Computed values

When ZrTiS4 (P2/m) is calculated with r²SCAN, the electron effective mass m* is 0.67 m_0. When zinc-blende manganese monoxide is calculated with r2SCAN+U, the electron effective mass m* is 0.36 m_0.